Computed values

With r²SCAN, we obtain for Hf substituting for Zr (next to 6 Te) in a sheet of Zr2SeTe3 (1 in 12) a unit-cell edge length a of 7.921 Å, a separation of the outermost nuclei along the surface normal of 3.603 Å, a mean distance between the dopant and its 6 nearest neighbours of 2.886 Å and an areal strain based on area per atom of 0.003 %.
With r²SCAN, we obtain for a Bi_{Si} center in Mg₂SiTe₄ (I4̄2m) (1 of 8 replaced) a unit-cell edge length a of 6.619 Å, a lattice parameter c of 11.21 Å, a mean distance between the dopant and its 4 nearest neighbours of 2.926 Å and a relative change in mean atomic volume of 0.992 %.
Calculations on CaMg₃Zn₈ (Cm) with r²SCAN yield a unit-cell edge length a of 9.053 Å, a cell parameter along the b axis of 5.223 Å and a lattice parameter c of 9.115 Å.
Calculations on an O_{H} center (1-fold site) in Ca₄Rh₃H₁₂ (Im3̄m) (1 of 24 replaced) with r²SCAN yield a unit-cell edge length a of 7.247 Å, a d_avg (doped site to nearest atom) of 2.098 Å and a relative change in mean atomic volume of -0.248 %.
Calculations on a Co_{Ru} center (site 4 of 5) in Ru₄Ir (P6̄m2) (12.5% Co doping) with r²SCAN yield a unit-cell edge length a of 2.704 Å, a lattice parameter c of 21.28 Å, a mean distance between the dopant and its 12 nearest neighbours of 2.633 Å and a relative change in mean atomic volume of -1.615 %.
With r²SCAN, we obtain for Cu substituting for Mn in MgMnC2O6 (R-3) (1 in 4) a unit-cell edge length a of 4.685 Å, a lattice parameter c of 15.16 Å, a mean distance between the dopant and its 6 nearest neighbours of 2.143 Å and a relative change in mean atomic volume of -1.373 %.
Calculations on a Pd_{Pt} center (site 2 of 2) in IrPt₄Ni₅ (P4/mmm) (6.25% Pd doping) with GGA-PBEsol yield a unit-cell edge length a of 2.668 Å, a lattice parameter c of 17.81 Å, a mean distance between the dopant and its 12 nearest neighbours of 2.633 Å and a relative change in mean atomic volume of -0.106 %.
With GGA-PBEsol, we obtain for a Ta_{Ge} center in full-Heusler MnCo₂Ge (12.5% Ta doping) a unit-cell edge length a of 5.687 Å, a mean distance between the dopant and its 8 nearest neighbours of 2.485 Å and a relative change in mean atomic volume of 1.811 %.
With r²SCAN, we obtain for a Cl_{F} center (site 1 of 3) in CaTiF₅ (C2/c) (1 of 20 replaced) a unit-cell edge length a of 9.143 Å, a cell parameter along the b axis of 6.626 Å, a lattice parameter c of 8.054 Å, a mean distance between the dopant and its 2 nearest neighbours of 2.443 Å and a relative change in mean atomic volume of 5.039 %.
With r²SCAN, we obtain for ScSbTe (I4/mmm) a unit-cell edge length a of 4.150 Å, a lattice parameter c of 17.95 Å, a calculated density of 6.324 g/cc, a mean NN distance of 3.006 Å and a minimum nearest-neighbour distance of 2.934 Å.
With r²SCAN, we obtain for an As_{Si} center (site 7 of 7) in elemental silicon (P222₁) (1 of 36 replaced) a unit-cell edge length a of 5.423 Å, a cell parameter along the b axis of 12.92 Å, a lattice parameter c of 5.336 Å, a mean distance between the dopant and its 4 nearest neighbours of 2.424 Å and a relative change in mean atomic volume of 0.129 %.
With r²SCAN, we obtain for an Au_{Ni} center in BaNiO₂ (Cmcm) (1 of 8 replaced) a unit-cell edge length a of 5.756 Å, a cell parameter along the b axis of 9.279 Å, a lattice parameter c of 4.808 Å, a mean distance between the dopant and its 4 nearest neighbours of 2.266 Å and a relative change in mean atomic volume of 2.355 %.
With r²SCAN, we obtain for TiNb₃C₂N₂ (R3m) a unit-cell edge length a of 3.119 Å and a lattice parameter c of 30.64 Å.
With r²SCAN, we obtain for a Cr_{Si} center in A15 Nb₃Si (1 of 8 replaced) a unit-cell edge length a of 5.098 Å, a mean distance between the dopant and its 12 nearest neighbours of 2.850 Å and a relative change in mean atomic volume of -0.024 %.
Calculations on an As_{Se} center in ZnSnCSe (I2₁2₁2₁) (25% As doping) with r²SCAN yield a unit-cell edge length a of 5.203 Å, a cell parameter along the b axis of 5.261 Å, a lattice parameter c of 11.29 Å, a mean distance between the dopant and its 4 nearest neighbours of 2.547 Å and a relative change in mean atomic volume of -0.606 %.
Calculations on Ta substituting for Hf in HfRhPtAl (I-4m2) (1 in 8) with r²SCAN yield a unit-cell edge length a of 4.113 Å, a lattice parameter c of 7.412 Å, a mean distance between the dopant and its 12 nearest neighbours of 2.784 Å and a relative change in mean atomic volume of -0.438 %.